Simulation summary

Crystal	Case	Method	Remark	E_rel of the parent crystal (reference: bulk monoclinic P21/c) [meV per cation]
a free-standing (101) film of 6 cation layers cut from polar orthorhombic (Pmn21) HfO2	indexed on a 3.4 × 5.1 × 3.8 Å cell, 1×2 cell, with 1 × (O²⁻ added on the positive face and O²⁻ taken off on the negative face) per 52 Å² cell	r2SCAN on r2SCAN+rVV10 geometries	not checked against measurements	125.0
free-standing (111) slab of polar orthorhombic (Pca21) Hf0.5Zr0.5O2 with 4 cation layers	adsorbate-free, polar along c, Hf and Zr ordered in alternate layers	one-shot HSE06 on r2SCAN+rVV10 orbitals and geometries	not checked against measurements	66.1
unsupported 8-cation-layer ZrO2 (100) slab cleaved from the tetragonal P42/nmc phase	indices for (a, b, c) = (3.6, 3.6, 5.2) Å, 3 HF(ads) per 37 Å² on each side	r2SCAN+rVV10	not checked against measurements	60.9